Simulation summary

According to r2SCAN, a Ga dangling bond (backed by two As and one O) with added Cl near the interface of Al2O3 on Ga-terminated GaAs(001) (in GaAs, 0.5 Å from the lower cation-terminated GaAs(001)/Al$_2$O$_3$ interface (no. 2)) (remark: one site in one model; shallow levels aren't counted; a lower structure may be missing) has a q (E$_{VBM}$ ≤ E$_F$ ≤ E$_{CBM}$, GaAs) of 0.00 e.